First-principles data

Formula & Symmetry & System & Method & κ$_l$,avg (300 K) [W/m·K] & Tr(κ$_L$)/3 at 300 K with zero isotopic mass variance [W/m·K] \\
\hline
GeSi$_2$ & Imma, orthorhombic & at 2 GPa & PET-OMat-S (machine-learned potential) & 47.92 & 53.50 \\